{"compound": "AlF3 adsorbed on Al-terminated D023-ZrAl3(110)", "method": "detailed balance with unit sticking on RPBE//rev-vdW-DF2", "remark": "the same calculation in rev-vdW-DF2 missed its lab check on binding energies", "desorption rate constant at 200 °C, log10(k/s⁻¹)": -1.0, "desorption rate constant at 300 °C, log10(k/s⁻¹)": 2.1, "desorption rate constant at 400 °C, log10(k/s⁻¹)": 4.2}
{"compound": "adsorbed CH3I on Pt(111)", "method": "detailed balance with unit sticking on r²SCAN+rVV10//rev-vdW-DF2", "remark": "the same calculation in rev-vdW-DF2 missed its lab check on binding energies", "desorption rate constant at 200 °C, log10(k/s⁻¹)": 2.6, "desorption rate constant at 300 °C, log10(k/s⁻¹)": 4.7, "desorption rate constant at 400 °C, log10(k/s⁻¹)": 6.2}
{"compound": "Co/Si-terminated CoSi2(110) with adsorbed CoF2", "method": "detailed balance with unit sticking on rev-vdW-DF2", "remark": "this method missed its lab check on binding energies; some starts fell apart, so it may be short-lived", "desorption rate constant at 200 °C, log10(k/s⁻¹)": -10.7, "desorption rate constant at 300 °C, log10(k/s⁻¹)": -5.8, "desorption rate constant at 400 °C, log10(k/s⁻¹)": -2.5}
{"compound": "Hacac adsorbed on Al-terminated Ni2Al3(10-11)", "system": "Hacac: acetylacetone (enol)", "method": "detailed balance with unit sticking on rev-vdW-DF2", "remark": "this method missed its lab check on binding energies", "desorption rate constant at 200 °C, log10(k/s⁻¹)": -10.0, "desorption rate constant at 300 °C, log10(k/s⁻¹)": -4.9, "desorption rate constant at 400 °C, log10(k/s⁻¹)": -1.3}
{"compound": "Al(C2H5)2Cp adsorbed on Al/Cu-terminated θ-CuAl2(101)", "method": "detailed balance with unit sticking on rev-vdW-DF2", "remark": "this method missed its lab check on binding energies", "desorption rate constant at 200 °C, log10(k/s⁻¹)": 3.9, "desorption rate constant at 300 °C, log10(k/s⁻¹)": 6.3, "desorption rate constant at 400 °C, log10(k/s⁻¹)": 8.0}
{"compound": "CH3C(CH2)CH3* on Al/Cu-terminated η2-CuAl(001), Miller indices in the b < c < a setting", "method": "detailed balance with unit sticking on rev-vdW-DF2", "remark": "this method missed its lab check on binding energies", "desorption rate constant at 200 °C, log10(k/s⁻¹)": 6.0, "desorption rate constant at 300 °C, log10(k/s⁻¹)": 8.0, "desorption rate constant at 400 °C, log10(k/s⁻¹)": 9.4}
{"compound": "SiH3CH3 adsorbed on Si-terminated Mo5Si3(110)", "method": "detailed balance with unit sticking on rev-vdW-DF2", "remark": "this method missed its lab check on binding energies; some starts fell apart, so it may be short-lived", "desorption rate constant at 200 °C, log10(k/s⁻¹)": 3.6, "desorption rate constant at 300 °C, log10(k/s⁻¹)": 5.8, "desorption rate constant at 400 °C, log10(k/s⁻¹)": 7.4}